Simulation summary

Compound; Case; Theory; Remark; Result
clean Mo(110) surface; reacted SO2 (split into 2 × O (on Mo) and S (on Mo)), coverage 0.89 per nm²; r²SCAN on r²SCAN+rVV10 geometries; other products may be lower; work function with the adsorbate 4.80 eV
SrO-terminated tetragonal SrTiO3(001), initially bare, with 2.5 O per nm² each replaced by 2 Br; reaction O(surface) + 2 HBr(g) → 2 Br(surface) + H2O(g), 1.21 nm² cell; rev-vdW-DF2//r²SCAN+rVV10; "not checked against measurements; a rebuilt layer, which a real surface needn't reach"; "mean reaction energy (from zero up to this coverage) -2.98 eV; mean reaction energy (from 0.8 per nm² up to this coverage) -2.67 eV"